Li3SbS4 [I-42m, tetragonal], substitutional P on the Sb site, 1 in 8
functional: hybrid DFT (HSE06)
substitution energy: -0.6 eV

Sc4Ge2N [I4/mmm, tetragonal], substitutional S on the N site, 1 in 5
functional: DFT (PBEsol)
substitution energy: 2.2 eV

NaCuHf2Se5 [P21/m], Mg substituting for Cu, 1 in 4
functional: DFT (PBEsol)
substitution energy: -0.5 eV

UNi4Zn [F-43m, cubic], substitutional Co on the Ni site, 1 in 16
functional: DFT (LDA)
substitution energy: 0.1 eV